Computed values

At the DFT-HSE06 level, a (10-10) surface slab of Pd2Te3 (thickness ~11 Å, Se replacing the outermost Te atoms) shows a computed band-gap energy of 0.0 eV.
According to TM, Sn3P2Se6 (space group P-3) (remark: doubtful: the gap is so narrow that the bands may be crossed or inverted) has a computed band-gap energy of 0.1 eV.
At the DFT-HSE06 level, V3PtN (space group C2/m) shows a computed band-gap energy of 0.0 eV.
At the r²SCAN+SOC level, Ba2Al (space group P-62m) shows a computed band-gap energy of 0.0 eV.
At the DFT-PBEsol level, the (110) TaNiAl2 surface (space group P4/mmm) (slab thickness = 10.0 Å) shows a computed band-gap energy of 0.0 eV.
At the PBEsol+SOC level, Sc2RuCo (space group P4/mmm) shows a computed band-gap energy of 0.0 eV.
At the DFT-r2SCAN level, the (11-20) surface of Co3Cu (space group R-3m) (6.1 Å film) shows a computed band-gap energy of 0.0 eV.
Measurements on CsVO3 (Pbcm) find an optical gap of 3.4 eV (approximate absorption edge). At the HSEsol level, CsVO3 (space group Pbcm) shows a computed band-gap energy of 4.6 eV.
At the DFT-HSE06 level, ScAg3Zn2 (space group P6_3/mmc) shows a computed band-gap energy of 0.0 eV.
At the DFT-r2SCAN level, RhCo2Ni2Al5 (space group P4/mmm) shows a computed band-gap energy of 0.0 eV.
According to HISS, CaNi2P4 (space group Fddd) has a computed band-gap energy of 0.0 eV.
According to DFT-HSE06, the (100) NiAsS surface (space group Pca2_1) (slab thickness = 5.6 Å) (remark: doubtful) has a computed band-gap energy of 0.2 eV.